[DFT (r2SCAN)] VGeSb (space group P4/nmm, #129): absorptive part of the interband relative permittivity at 3 eV = 35, absorptive part of the interband relative permittivity at 5 eV = 17
[DFT (r2SCAN)] MnRh4Ge2 (space group R-3m): d ln M/d ln V = 0.43, B = 199 GPa
[DFT (r2SCAN)] Li6PuO6 (space group R-3m, #166): modulus of the Pu atomic spin moment with SO coupling = 1.83 Bohr magnetons
[r2SCAN+rVV10] BaH2At (space group Fmmm, #69): NN H–H separation = 0.75 Å, shortest Ba–H distance = 2.68 Å, shortest H–At distance = 3.58 Å